First-principles data

crystal & system & functional & result \\
\hline
isolated neutral F–Nb diatomic system & lowest-energy electronic state found & scalar-relativistic r2SCAN & HOMO eigenvalue at an interatomic distance of 1.1 Å -3.84 eV; HOMO eigenvalue at an interatomic distance of 1.2 Å -3.97 eV; HOMO eigenvalue at an interatomic distance of 1.3 Å -3.70 eV; HOMO eigenvalue at an interatomic distance of 1.4 Å -3.80 eV; HOMO eigenvalue at an interatomic distance of 1.5 Å -2.95 eV; HOMO eigenvalue at an interatomic distance of 1.6 Å -3.29 eV \\
isolated neutral Ge–Cs diatomic system & lowest-energy electronic state found & scalar-relativistic r2SCAN & HOMO eigenvalue at an interatomic distance of 0.7 Å -3.62 eV; HOMO eigenvalue at an interatomic distance of 0.8 Å -2.85 eV; HOMO eigenvalue at an interatomic distance of 0.9 Å -2.93 eV; HOMO eigenvalue at an interatomic distance of 1 Å -3.05 eV; HOMO eigenvalue at an interatomic distance of 1.1 Å -3.14 eV; HOMO eigenvalue at an interatomic distance of 1.2 Å -3.20 eV \\
isolated neutral Co–Ag diatomic system & lowest-energy electronic state found & scalar-relativistic r2SCAN & HOMO eigenvalue at an interatomic distance of 0.7 Å -4.73 eV; HOMO eigenvalue at an interatomic distance of 0.8 Å -4.83 eV; HOMO eigenvalue at an interatomic distance of 0.9 Å -4.72 eV; HOMO eigenvalue at an interatomic distance of 1 Å -4.58 eV; HOMO eigenvalue at an interatomic distance of 1.1 Å -4.41 eV; HOMO eigenvalue at an interatomic distance of 1.2 Å -3.71 eV \\
isolated neutral V–Rh diatomic system & lowest-energy electronic state found & scalar-relativistic r2SCAN & HOMO eigenvalue at an interatomic distance of 0.6 Å -3.07 eV; HOMO eigenvalue at an interatomic distance of 0.7 Å -3.85 eV; HOMO eigenvalue at an interatomic distance of 0.8 Å -3.94 eV; HOMO eigenvalue at an interatomic distance of 0.9 Å -4.11 eV; HOMO eigenvalue at an interatomic distance of 1 Å -2.91 eV; HOMO eigenvalue at an interatomic distance of 1.1 Å -3.30 eV \\
an isolated pair of neutral Br and Ag atoms & lowest electronic state found & scalar-relativistic r2SCAN & HOMO eigenvalue at an interatomic distance of 2.2 Å -6.39 eV \\
isolated neutral Cr–Xe diatomic system & lowest-energy electronic state found & scalar-relativistic r2SCAN & HOMO eigenvalue at an interatomic distance of 0.7 Å -3.66 eV; HOMO eigenvalue at an interatomic distance of 0.8 Å -4.99 eV; HOMO eigenvalue at an interatomic distance of 0.9 Å -5.13 eV; HOMO eigenvalue at an interatomic distance of 1 Å -4.49 eV; HOMO eigenvalue at an interatomic distance of 1.1 Å -4.10 eV; HOMO eigenvalue at an interatomic distance of 1.2 Å -4.37 eV \\
an isolated pair of neutral O and La atoms & lowest electronic state found & scalar-relativistic r2SCAN & HOMO eigenvalue at an interatomic distance of 0.2 Å -2.92 eV; HOMO eigenvalue at an interatomic distance of 0.25 Å -2.06 eV; HOMO eigenvalue at an interatomic distance of 0.3 Å -2.81 eV; HOMO eigenvalue at an interatomic distance of 0.4 Å -2.48 eV; HOMO eigenvalue at an interatomic distance of 0.45 Å -2.38 eV; HOMO eigenvalue at an interatomic distance of 0.5 Å -3.04 eV \\
isolated neutral Ge–Rb diatomic system & lowest-energy electronic state found & scalar-relativistic r2SCAN & HOMO eigenvalue at an interatomic distance of 0.3 Å -2.99 eV; HOMO eigenvalue at an interatomic distance of 0.35 Å -3.57 eV; HOMO eigenvalue at an interatomic distance of 0.4 Å -2.24 eV; HOMO eigenvalue at an interatomic distance of 0.45 Å -2.33 eV; HOMO eigenvalue at an interatomic distance of 0.5 Å -3.97 eV; HOMO eigenvalue at an interatomic distance of 0.6 Å -3.84 eV \\